Q: What does r2SCAN+SOC give for a substitutional Hg impurity at the Al site (Hg_{Al}) (5-fold site) in CaPt₄Al₆ [P6̄m2] (1/18 substitution) (remark: doubtful: it includes the strain energy of another functional's geometry)?
A: The substitution energy E_sub is 1.85 eV.

Task: estimate the r²SCAN result for V substituting for Te (site 2 of 2) in Ag2Te2O7 [Imma] (1 in 8).
Answer: substitution energy E_sub -5.00 eV

Task: estimate the HSE06 result for Si substituting for Ga in LaRhPdGa2 [I-4m2] (1 in 10).
Answer: substitution energy E_sub -0.45 eV

Task: estimate the r²SCAN result for Au substituting for Pd (next to 4 Ag, 2 Nb and 6 Pd) in NbPd5Ag2 [I4/mmm] (1 in 20).
Answer: substitution energy E_sub 0.23 eV

Q: What does r²SCAN give for a substitutional Y impurity at the Sc site (Y_{Sc}) (next to 1 As, 3 P and 2 S) in Sc₆As₂P₃S [P1̄] (1/18 substitution)?
A: The substitution energy E_sub is -0.25 eV.

Q: What does BEEF-vdW give for a substitutional Al impurity at the Sn site (Al_{Sn}) in PbSnO₃ (lead metastannate) [R3̄] (1/8 substitution) (remark: doubtful: it includes the strain energy of another functional's geometry)?
A: The substitution energy E_sub is -1.45 eV.

Q: What does PBEsol give for a substitutional Cl impurity at the S site (Cl_{S}) (site 3 of 4) in Cd₅HgS₄Te₂ [P1] (1/16 substitution)?
A: The substitution energy E_sub is 0.12 eV.

Q: What does MACE-MPA-0 (machine-learned potential) give for a substitutional Sr impurity at the La site (Sr_{La}) in MgLaRhGe₂ [I4̄m2] (1/5 substitution)?
A: The substitution energy E_sub is 1.00 eV.

Q: What does PBEsol give for Pt substituting for Zn in stannite Cu2ZnSiTe4 [I-42m] (1 in 4) (remark: doubtful)?
A: The substitution energy E_sub is 0.89 eV.

Task: estimate the BLYP+D3 result for a substitutional Al impurity at the B site (Al_{B}) (site 1 of 2) in beta-zinc tetraborate (1/16 substitution) (remark: doubtful: it includes the strain energy of another functional's geometry).
Answer: substitution energy E_sub -1.33 eV

Task: estimate the HSE06 result for a substitutional Ba impurity at the La site (Ba_{La}) (14-fold site) in La₃GaAl₃ [P1̄] (1/12 substitution) (remark: doubtful: it includes the strain energy of another functional's geometry).
Answer: substitution energy E_sub 0.98 eV

Task: estimate the LDA result for As substituting for Te in Cu2CdSiS2Te2 [C2] (1 in 8) (remark: doubtful: it includes the strain energy of another functional's geometry).
Answer: substitution energy E_sub 0.62 eV

Q: What does r²SCAN give for a substitutional Sn impurity at the Si site (Sn_{Si}) in MgRuRhSi [F4̄3m] (1/8 substitution)?
A: The substitution energy E_sub is 1.20 eV.

Q: What does r2SCAN+rVV10 give for a substitutional Ni impurity at the Cu site (Ni_{Cu}) (site 1 of 4) in PdAu₂Cu₄Sn₅ [P3m1] (1/12 substitution) (remark: doubtful: it includes the strain energy of another functional's geometry)?
A: The substitution energy E_sub is -0.53 eV.

Q: What does N12 give for Bi substituting for Ti in W2TiMoTe8 [Pmm2] (1 in 4) (remark: doubtful: it includes the strain energy of another functional's geometry)?
A: The substitution energy E_sub is 3.35 eV.

Task: estimate the PBEsol result for Li substituting for Cd (site 1 of 7) in Cd7HgSe7Te [P3m1] (1 in 21) (remark: doubtful).
Answer: substitution energy E_sub -0.22 eV

Q: What does N12 give for As substituting for O in reidite (ZrSiO4) [I41/a] (1 in 16) (remark: doubtful: it includes the strain energy of another functional's geometry)?
A: The substitution energy E_sub is 9.07 eV.

Q: What does SCAN+rVV10 give for a substitutional Ag impurity at the In site (Ag_{In}) (5-fold site) in SrMgIn₃ [I4̄m2] (1/15 substitution) (remark: doubtful: it includes the strain energy of another functional's geometry)?
A: The substitution energy E_sub is 0.14 eV.

Q: What does PBEsol give for a substitutional Pt impurity at the Ti site (Pt_{Ti}) in anatase titania [I4₁/amd] (1/10 substitution)?
A: The substitution energy E_sub is 8.74 eV.

Task: estimate the r2SCAN+rVV10 result for Co substituting for Ru in MoRu2Ni [P4/mmm] (1 in 16).
Answer: substitution energy E_sub 0.11 eV

Q: What does PBEsol give for Zn substituting for Mg in MgTi [P4/nmm] (1 in 18)?
A: The substitution energy E_sub is -0.31 eV.

Q: What does r2SCAN+SOC give for a substitutional Ga impurity at the Si site (Ga_{Si}) in Mn5Si3-type Y₅Si₃ (1/12 substitution) (remark: doubtful: it includes the strain energy of another functional's geometry)?
A: The substitution energy E_sub is 0.48 eV.

Q: What does r2SCAN+D3(BJ) give for a substitutional Zn impurity at the Ga site (Zn_{Ga}) in perovskite YGaO₃ [Pnma] (1/8 substitution) (remark: doubtful: it includes the strain energy of another functional's geometry)?
A: The substitution energy E_sub is 3.17 eV.

Task: estimate the r²SCAN result for a substitutional Si impurity at the C site (Si_{C}) in Nb₂C (niobium subcarbide) [P3̄m1] (1/9 substitution).
Answer: substitution energy E_sub 3.24 eV

Task: estimate the r²SCAN result for In substituting for Si in SrNiSi2 [R-3m] (1 in 16).
Answer: substitution energy E_sub 1.00 eV

Task: estimate the SCAN+rVV10 result for In substituting for Pd in MgPt5Pd2 [C2/m] (1 in 8) (remark: doubtful: it includes the strain energy of another functional's geometry).
Answer: substitution energy E_sub -1.24 eV

Task: estimate the r2SCAN+SOC result for a substitutional Cl impurity at the C site (Cl_{C}) in Hf₄GaGeC₂ [P6̄m2] (1/8 substitution) (remark: doubtful: it includes the strain energy of another functional's geometry).
Answer: substitution energy E_sub 2.61 eV

Task: estimate the PET-OMAD-S (machine-learned potential) result for a substitutional Sn impurity at the As site (Sn_{As}) in Ti₄AuAsN₂ [P6̄m2] (1/4 substitution).
Answer: substitution energy E_sub 1.30 eV

Task: estimate the MACE-MPA-0 (machine-learned potential) result for a substitutional Zr impurity at the Ti site (Zr_{Ti}) in Ti₃NbN₄ [Pm3̄m] (1/12 substitution).
Answer: substitution energy E_sub 0.35 eV

Q: What does LDA give for Ge substituting for Si in Cu2ZnSiSe2Te2 [C2] (1 in 4) (remark: doubtful: it includes the strain energy of another functional's geometry)?
A: The substitution energy E_sub is 0.22 eV.

Task: estimate the r2SCAN+rVV10 result for a substitutional Se impurity at the O site (Se_{O}) (site 2 of 3) in huntite (CaMg₃C₄O₁₂) (1/24 substitution) (remark: doubtful: it includes the strain energy of another functional's geometry).
Answer: substitution energy E_sub 5.74 eV

Task: estimate the mBEEF result for a substitutional Sr impurity at the La site (Sr_{La}) (next to 3 As and 3 Se) in La₈As₄PSe₃ [R3̄m] (1/16 substitution) (remark: doubtful: it includes the strain energy of another functional's geometry).
Answer: substitution energy E_sub 0.22 eV